First-principles data

## La₂ZnSb in Amm2
r2SCAN+rVV10 results
volume: 29.5 Å³/atom

## Na₄ThNp₃S₈ in R-3m
r2SCAN results
volume: 24.0 Å³/atom

## CrAl in P4/nmm
r2SCAN results
volume: 13.6 Å³/atom

## Sc₆HfZr₂ in C2/m
r2SCAN results
volume: 24.1 Å³/atom